Simulation summary

1. cubic SrSnO<sub>3</sub> (No. 221): LDA shear modulus (Hill average) 101.2 GPa, Young's modulus (Hill average) 252.4 GPa, elastic constant C11 339.5 GPa, elastic constant C12 79.32 GPa, elastic constant C44 85.56 GPa
2. monoclinic MgCd<sub>3</sub>Zn<sub>4</sub>O<sub>8</sub> (No. 6), +0.75% [001] uniaxial strain: PBEsol (remark: doubtful: the gap is so narrow that the bands may be inverted) hole mass (harmonic mean over directions) 0.274 m_e